Calculated properties

r2SCAN+rVV10 gives ZrCl4 adsorbed on fluorinated bixbyite Y2O3(111) with 3.1 bridging F per nm² (coverage 0.52 per nm², intact) (remark: partly dissociated, with a bond stretched by over 18%; at best metastable, as a reacted form is lower in r2SCAN+rVV10) a shortest bond from adsorbate Cl to surface Y of 2.78 Å, a shortest bond from adsorbate Zr to surface O of 2.05 Å and a largest change in Zr-Cl bond length on adsorption of 0.473 Å.